Simulation summary

r2SCAN+rVV10 predicts that LiAgYCl$_5$ (C2/c, No. 15) has a mean electron effective mass of 1.10 m_e.
DFT-r2SCAN predicts that Pd8Ga2P (C2/m) has a unscreened plasma energy of free electrons of 3.55 eV, a least unscreened plasma energy over polarisations of 2.82 eV, a plasmonic quality −ε1/ε2 at 633 nm of 0.21, a sunlight absorbed by an opaque piece of 40 %, a daylight through a 10 nm film of 27 % and a width of hyperbolic range of 0.00 eV.
r2SCAN+rVV10 predicts that KMnNpTe$_3$ (P2$_1$/m, No. 11) has a mean Bader charge (K) of 0.81 e, a mean Bader charge (Mn) of 0.86 e, a mean Bader charge (Np) of 1.66 e and a mean Bader charge (Te) of -1.11 e.
r2SCAN+U predicts that AgNiRuF6 (P-31c) has an electrons per atom (filled shells, Ag 4d) of 9.9, a band centre from the valence band top (filled shells, Ag 4d) of -1.62 eV, an electrons per atom (filled shells, Ni 3d) of 8.2, a band centre from the valence band top (filled shells, Ni 3d) of -4.05 eV, an electrons per atom (filled shells, Ru 4d) of 6.0 and a band centre from the valence band top (filled shells, Ru 4d) of -2.34 eV.
DFT-r2SCAN gives Y$_6$Ru$_2$Ga (Immm, No. 71) an electrons per atom (filled shells, Y 4d) of 2.0, a band centre from the Fermi level (filled shells, Y 4d) of -1.61 eV, an electrons per atom (filled shells, Ru 4d) of 7.6, a band centre from the Fermi level (filled shells, Ru 4d) of -2.02 eV, an electrons per atom (filled shells, Ga 4s) of 1.2 and a band centre from the Fermi level (filled shells, Ga 4s) of -6.17 eV.
DFT-r2SCAN gives AgPdF$_4$ (C2/c, No. 15) a field gradient Vzz (Ag) of 5.76 ×10²¹ V/m² and a field gradient's asymmetry (Ag) of 0.65.
r2SCAN+rVV10 predicts that Tl$_2$BeSnTe$_4$ (I$\bar{4}$2m, No. 121) has a mean Bader charge (Tl) of 0.49 e, a mean Bader charge (Be) of 1.53 e, a mean Bader charge (Sn) of 0.80 e and a mean Bader charge (Te) of -0.83 e.
r2SCAN+rVV10 gives K2Y2UTe6 (potassium yttrium uranium telluride) (C2/m) a mean Bader charge (K) of 0.80 e, a mean Bader charge (Y) of 1.87 e, a mean Bader charge (U) of 1.81 e and a mean Bader charge (Te) of -1.19 e.
DFT-r2SCAN gives L10 PtCd an absorption of a small sphere in water (400 to 700 nm) of 21 μm²/μm³ and an absorption of a small sphere in water (700 to 1350 nm) of 6.0 μm²/μm³.
DFT-r2SCAN gives Au$_4$In$_3$Ga$_4$ (Immm, No. 71) a states at the Fermi level of 0.34 per eV per atom.
DFT-r2SCAN gives BaC$_8$ (Fddd, No. 70) a bulk modulus of 142 GPa.
r2SCAN+U shifted to the HSE06 gap predicts that Sr$_2$YGaCr$_2$O$_7$ (Ima2, No. 46) has a refractive index at long wavelengths of 2.09, an electronic permittivity of 4.35, a refractive index at 589 nm of 2.19, a birefringence at long wavelengths of 0.176, a birefringence at 589 nm of 0.302 and a Abbe number of 9.4.
DFT-r2SCAN gives SrCaCuGeSi2 (Fmmm) a calculated band gap of 0.00 eV.
r2SCAN+rVV10 predicts that CaSn3Te4 (Cmmm) has a band centre from the valence band top (filled shells, Te 5p) of -3.03 eV.
DFT-r2SCAN gives K$_3$TcO$_4$ (Pmn2$_1$, No. 31) an electron mass (along b) of 5.4 m_e, an electron mass (along a) of 13 m_e and an electron mass (along c) of 20 m_e.
DFT-r2SCAN predicts that Ru$_2$InSn (Fm$\bar{3}$m, No. 225) has a wavelength (dip in reflectance) of 460 nm and a reflectance (dip in reflectance) of 38 %.
r2SCAN+rVV10 gives CsEr$_6$CI$_{12}$ (R$\bar{3}$, No. 148) an elastic constant (C11) of 41.0 GPa, an elastic constant (C12) of 11.4 GPa, an elastic constant (C13) of 13.6 GPa, an elastic constant (C33) of 47.2 GPa, an elastic constant (C44) of 17.2 GPa and an elastic constant (C14) of 1.5 GPa.
DFT-r2SCAN gives ScInSn (P21/c) a width of hyperbolic range of 0.00 eV and a mean interband ε2 from 800 to 2500 nm of 43.
DFT-r2SCAN gives RbK2LaF6 (rubidium potassium lanthanum fluoride) (R3) a mean electron effective mass of 0.63 m_e.
DFT-r2SCAN predicts that ZrNi4P2 (P42/mnm) has an electrons per atom (filled shells, Zr 4d) of 3.3, a band centre from the Fermi level (filled shells, Zr 4d) of -3.18 eV, an electrons per atom (filled shells, Ni 3d) of 8.8, a band centre from the Fermi level (filled shells, Ni 3d) of -2.30 eV, an electrons per atom (filled shells, P 3p) of 3.8 and a band centre from the Fermi level (filled shells, P 3p) of -5.47 eV.
DFT-r2SCAN predicts that rubidium hexafluoroarsenate (R$\bar{3}$, No. 148) has a mean Bader basin volume (Rb) of 25.4 Å³, a mean Bader basin volume (As) of 5.0 Å³ and a mean Bader basin volume (F) of 15.0 Å³.
DFT-r2SCAN gives Nb$_9$Te$_2$S$_3$ (P2$_1$/m, No. 11) a volume of 19.2 Å³/atom.
DFT-r2SCAN predicts that Zr3Rh2Ga4 (P-6) has a unscreened plasma energy of free electrons of 2.75 eV, a least unscreened plasma energy over polarisations of 1.91 eV, a lowest plasmon of 15.64 eV, a sunlight absorbed by an opaque piece of 44 %, a daylight through a 10 nm film of 19 % and a width of hyperbolic range of 0.00 eV.
DFT-r2SCAN predicts that Sc3CoPd (Fmmm) has a reflectance (450 nm) of 48 %, a reflectance (550 nm) of 49 %, a reflectance (633 nm) of 48 % and a reflectance (650 nm) of 49 %.
DFT-r2SCAN gives 119Sn Mössbauer spectroscopy of Pd$_5$Ag$_2$Sn (I4/mmm, No. 139) an isomer shift against CaSnO3 or SnO2 (Sn) of 1.58 mm/s, a quadrupole splitting (Sn) of 0.35 mm/s, a field gradient Vzz (Sn) of -4.20 ×10²¹ V/m² and a field gradient's asymmetry (Sn) of 0.00.
r2SCAN+rVV10 gives K$_4$RaCl$_6$ (Cmcm, No. 63) a mean Bader charge (K) of 0.85 e, a mean Bader charge (Ra) of 1.65 e and a mean Bader charge (Cl) of -0.84 e.
DFT-HSE06 gives Zn3(HPO4)(SeO3)2·H2O (P-1) a calculated least direct gap of 6.19 eV and a calculated band gap with spin-orbit coupling of 6.15 eV.
r2SCAN+rVV10 shifted to the HSE06 gap gives K$_3$BSe$_3$ (C2/c, No. 15) a refractive index at 589 nm (nearly perpendicular to the ab plane) of 1.84, a refractive index at 589 nm (along b) of 2.09 and a refractive index at 589 nm (at 3° from a) of 2.11.
DFT-r2SCAN gives ZrCoRuSi$_2$ (I$\bar{4}$m2, No. 119) a mean Bader basin volume (Zr) of 13.9 Å³, a mean Bader basin volume (Co) of 12.9 Å³, a mean Bader basin volume (Ru) of 19.0 Å³ and a mean Bader basin volume (Si) of 13.2 Å³.
DFT-r2SCAN gives Ba$_2$LuAuO$_6$ (Fm$\bar{3}$m, No. 225) an electrons per atom (filled shells, Au 5d) of 8.1, a band centre from the valence band top (filled shells, Au 5d) of -5.33 eV, an electrons per atom (filled shells, O 2p) of 5.1 and a band centre from the valence band top (filled shells, O 2p) of -1.71 eV.
DFT-r2SCAN gives 193Ir Mössbauer spectroscopy of IrPd$_3$Ga$_4$ (R3, No. 146) an isomer shift against Ir metal (Ir) of -0.91 mm/s.
DFT-r2SCAN predicts that Cu$_3$Au$_2$Zn$_8$ (Cmmm, No. 65) has an electrons per atom (filled shells, Cu 3d) of 9.8, a band centre from the Fermi level (filled shells, Cu 3d) of -3.43 eV, an electrons per atom (filled shells, Au 5d) of 9.8, a band centre from the Fermi level (filled shells, Au 5d) of -5.00 eV, an electrons per atom (filled shells, Zn 3d) of 10 and a band centre from the Fermi level (filled shells, Zn 3d) of -7.53 eV.